First-principles data

transition-state theory on rev-vdW-DF2//r²SCAN+rVV10 predicts that tetrakis(dimethylamido)titanium adsorbed on a full inhibitor layer of bis(dimethylamino)dimethylsilane (bound by SiMe2(NMe2)2 + H* → SiC4H12N* + C2H7N; 2.1 per nm²), less one molecule per cell, on amorphous SiO₂ film surface with an areal OH density of 4.1/nm² (cell footprint 1.45 nm²) (remark: not checked against measurements; one patch of a glass that a learned potential made; the reference layer relaxed to a lower form; the slab has a lower form; with estimated vibrations) has a log10 of the first-order rate constant for molecular desorption in s⁻¹ at 150 °C of 12.4.